- wurtzite ZnO in P63mc, +1% uniaxial strain along [0001]: revPBE+D3(BJ) strain energy per atom 0.455 meV/atom, applied uniaxial stress (σ > 0 for tension) 1.560 GPa
- Sr2RuSnO6 in C2/m, uniaxial [001] strain of +3%, laterally clamped: SevenNet-l3i5 (machine-learned potential) strain energy per atom 9.730 meV/atom, applied uniaxial stress (σ > 0 for tension) 7.667 GPa
- Cs<sub>3</sub>Cl<sub>2</sub>Br in Immm, -1.2% strain applied along the [100] axis: vdW-DF-cx strain energy per atom 0.206 meV/atom, applied uniaxial stress (σ > 0 for tension) -0.126 GPa
- ordered Sn<sub>0.125</sub>Si<sub>0.375</sub>Ge<sub>0.5</sub> in Amm2, -1% equibiaxial strain in (010): PET-OMAD-S (machine-learned potential) strain energy per atom 1.818 meV/atom, average in-plane stress (tensile positive) -1.294 GPa
- SnMoSe<sub>4</sub>, atomically thin sheet, in-plane uniaxial ε = +2.4%, ⊥ shortest lattice translation, other dimensions kept constant: DFT-PBE (remark: doubtful) strain energy per atom 3.584 meV/atom
- Ag<sub>2</sub>CuIn<sub>3</sub>Sn<sub>2</sub> in Pm, +0.75% [010]/[100] shear strain: PET-OMAD-S (machine-learned potential) strain energy per atom 0.067 meV/atom, shear stress 0.119 GPa
- Cu<sub>2</sub>HgSnSe<sub>4</sub> in I-4, -1% equibiaxial strain in (001): PBEsol+D3(BJ) strain energy per atom 0.815 meV/atom, average in-plane stress (tensile positive) -0.532 GPa
- Ba<sub>2</sub>ZrPbO<sub>6</sub> in P4/mmm, +0.5% equibiaxial strain in (110): vdW-DF-C09 strain energy per atom 0.743 meV/atom, average in-plane stress (tensile positive) 1.500 GPa
- ordered In<sub>0.5</sub>Al<sub>0.5</sub>N in P3m1, +1.5% [0001] uniaxial strain, lateral dimensions fixed: DFT-PBE strain energy per atom 2.515 meV/atom, applied uniaxial stress (σ > 0 for tension) 4.505 GPa
- Al<sub>2</sub>NP in P3m1, +4.5% [0001]/[1-100] shear strain: DFT-r2SCAN strain energy per atom 5.314 meV/atom, shear stress 2.487 GPa
- In2Ga5As7 in P1, -2.4% biaxial strain in the (100) plane: DFT-PBE (remark: doubtful: it relaxed to a cell whose proportions differ from the given one's by over 8%) strain energy per atom 11.38 meV/atom, average in-plane stress (tensile positive) -3.002 GPa
- Li<sub>2</sub>TaNbO<sub>6</sub> in R3, -3% strain applied along the [11-20] axis: DFT-PBEsol strain energy per atom 5.956 meV/atom, applied uniaxial stress (σ > 0 for tension) -5.687 GPa
- R8 germanium, +2% equibiaxial strain in (0001): PET-OMAD-S (machine-learned potential) strain energy per atom 5.889 meV/atom, average in-plane stress (tensile positive) 2.230 GPa
- B<sub>2</sub>AsSb in P-4m2, -1% equibiaxial strain in (001): DFT (LDA) strain energy per atom 2.609 meV/atom, average in-plane stress (tensile positive) -2.711 GPa
- PtPdNi2Si4 in Pm, -1% biaxial strain in the (010) plane: SevenNet-0 (machine-learned potential) strain energy per atom 0.726 meV/atom, average in-plane stress (tensile positive) -0.850 GPa
- ordered Sn<sub>1.5</sub>Ge<sub>1.5</sub>N<sub>4</sub> in Pm, +0.75% equibiaxial strain in (001): DFT-PBEsol strain energy per atom 0.743 meV/atom, average in-plane stress (tensile positive) 1.435 GPa
- ordered Mg<sub>0.5</sub>Zn<sub>0.5</sub>O in R-3m, +3% strain applied along the [11-20] axis: PBEsol+D3 strain energy per atom 6.644 meV/atom, applied uniaxial stress (σ > 0 for tension) 7.426 GPa
- InGa2AlO6 in R3, -1.5% biaxial strain in the (0001) plane, other dimensions held: WC strain energy per atom 7.967 meV/atom, average in-plane stress (tensile positive) -8.497 GPa
- HfZrO4 in I41/a, +1% biaxial strain in the (001) plane: DFT-r2SCAN strain energy per atom 3.819 meV/atom, average in-plane stress (tensile positive) 5.828 GPa
- W2Mo2SSe7 in Cm, +0.75% biaxial strain in the (100) plane: CHGNet 0.3.0+D3(BJ) (machine-learned potential) strain energy per atom 1.695 meV/atom, average in-plane stress (tensile positive) 1.742 GPa
- KLiTe in P4/nmm, +3% equibiaxial strain in (001): r2SCAN+D3(BJ) strain energy per atom 6.249 meV/atom, average in-plane stress (tensile positive) 1.115 GPa
- Rb3TaO8 in I-42m, -1.2% uniaxial strain along [100]: DFT (LDA) strain energy per atom 0.665 meV/atom, applied uniaxial stress (σ > 0 for tension) -0.966 GPa
- ordered LiCl<sub>0.5</sub>I<sub>0.5</sub> in R-3m, -2.4% equibiaxial strain in (10-10): DFT (LDA) strain energy per atom 4.995 meV/atom, average in-plane stress (tensile positive) -1.630 GPa
- Sr<sub>2</sub>TiSnO<sub>6</sub> in Fm-3m, +0.5% equibiaxial strain in (110): PET-MAD-S 1.6+D3(BJ) (machine-learned potential) strain energy per atom 0.699 meV/atom, average in-plane stress (tensile positive) 1.747 GPa